Simulation summary

Compound & Symmetry & System & Functional & Energy relative to the unstrained cell [meV/atom] & Uniaxial stress, positive in tension [GPa] \\
\hline
Co$_{2}$HfSi$_{2}$ & I4/mmm & +3% uniaxial strain along [110] & PET-OMat-S (machine-learned potential) & 9.780 & 7.444 \\
In$_{2}$GaAlSb$_{2}$As$_{2}$ & Cm & -1.6% uniaxial strain along [001] & DFT-PBEsol & 1.683 & -1.135 \\